Cs2In2O3 [P213] by r2SCAN+rVV10 => total magnetic moment per atom 0.00 Bohr magnetons per atom
SnS [C2] by r2SCAN+rVV10 => E_f -0.51 eV atom⁻¹ [lab value: SnS (Pnma): formation enthalpy = -100 kJ/mol (298 K)]
Zr7TiNi4 [Imma] by PBEsol => total magnetic moment per atom 0.00 Bohr magnetons per atom
Al3GaP2S3 [#4] by r2SCANh => total magnetic moment per atom 0.00 Bohr magnetons per atom
K2NiF4-type RuBa2O4 by r2SCAN => reflectance contrast between polarisations at 555 nm 6 points
RuIr2ZnGa2Ge2 [Pnn2] by r2SCAN => D_calc 11.61 g/cc, cohesive energy (E_coh) 4.80 eV atom⁻¹
ordered Sb2Se0.5S2.5 [#31] by TASK => calculated direct–fundamental bandgap difference (TASK) 0.14 eV
PbVO3 [P4mm], double counting: following, bands: r2scan, kelvin: 600, wavelength: 633 by r2SCAN+DMFT at 600 K with no U on the anions => R(633 nm) from DMFT 19 %, DMFT-calculated linear absorption coefficient for 633 nm light 3.3 per μm, photon energy at α = 5 × 10⁴ cm⁻¹ for an insulator in DMFT 3.4 eV, solar absorptance αs of the 200 nm insulating film (DMFT) 40 %